Calculated properties

Crystal & Case & Functional & Remark & Average reaction energy per molecule [eV] & ΔE for re-adding the most weakly bound molecule to the layer [eV] \\
\hline
bare TiN(100) & full inhibitor layer of acetylacetone (enol) (bound by Hacac → C5H7O2* + ½ H2), 1.78 nm² cell, 3.4 molecules per nm² & r2SCAN+rVV10 & this method missed its lab check on layers' densities and losses; its electronic state is in doubt & -2.29 & -2.13 \\